Q: What does PET-MAD-S 1.6 (machine-learned potential) give for stishovite (silicon(IV) oxide) (-1% [110] uniaxial strain)?
A: The energy relative to the unstrained cell is 1.385 meV/atom and the uniaxial stress, positive in tension is -5.840 GPa.